DFT results

crystal  space group  system  method  result
NbS  P-6m2, hexagonal  -2% equibiaxial strain in (10-10)  r2SCAN+rVV10  N(E) within ~0.2 eV of EF 0.565 states/eV per atom; mean Fermi speed 5.949 10⁵ m/s; elastic strain energy 14.92 meV atom⁻¹; average in-plane normal stress (+ tensile, − compressive) -7.812 GPa
ZrMoSe3Te  P3m1  -  revTPSS  N(E) within ~0.2 eV of EF 0.338 states/eV per atom
MoW3  Immm, orthorhombic  -  WC  N(E) within ~0.2 eV of EF 0.495 states/eV per atom; mean Fermi speed 7.191 10⁵ m/s
Mn2B2Si  Cmmm, orthorhombic  -1.6% equibiaxial strain in (001)  r²SCAN  N(E) within ~0.2 eV of EF 0.366 states/eV per atom; elastic strain energy 9.514 meV atom⁻¹; average in-plane normal stress (+ tensile, − compressive) -11.61 GPa
SrMg2InSn  I4mm, tetragonal  under +3.6% shear between [110] and [001]  HSE06  N(E) within ~0.2 eV of EF 0.221 states/eV per atom; elastic strain energy 3.906 meV atom⁻¹; shearing stress 1.228 GPa
LaAg2Al2  I4/mmm, tetragonal  +0.75% equibiaxial strain in (110)  PBEsol  N(E) within ~0.2 eV of EF 0.659 states/eV per atom; elastic strain energy 0.844 meV atom⁻¹; average in-plane normal stress (+ tensile, − compressive) 0.822 GPa
orthorhombic black P  -  -1.5% [100] uniaxial strain  LDA (VWN)  N(E) within ~0.2 eV of EF 0.043 states/eV per atom
Zr2PdPtCu2In2  P-4m2, tetragonal  -  PBEsol  N(E) within ~0.2 eV of EF 0.409 states/eV per atom
Zn4SSe3  Pmmm, orthorhombic  -  HSE06  N(E) within ~0.2 eV of EF 0.089 states/eV per atom
YTi2N3  P-3m1, trigonal  -  vdW-DF2  N(E) within ~0.2 eV of EF 0.386 states/eV per atom; G_VRH 131.6 GPa; VRH-averaged elastic modulus E 323.5 GPa; elastic tensor component C11 353.1 GPa; elastic tensor component C12 100.0 GPa; elastic tensor component C13 125.3 GPa
Ru2NiAl3  P-3m1, trigonal  under 5 GPa  mBEEF  N(E) within ~0.2 eV of EF 0.212 states/eV per atom
Sc3ZnAl2  P4/mmm, tetragonal  -1.5% equibiaxial strain in (110)  PBEsol  N(E) within ~0.2 eV of EF 0.565 states/eV per atom; elastic strain energy 5.277 meV atom⁻¹; average in-plane normal stress (+ tensile, − compressive) -3.113 GPa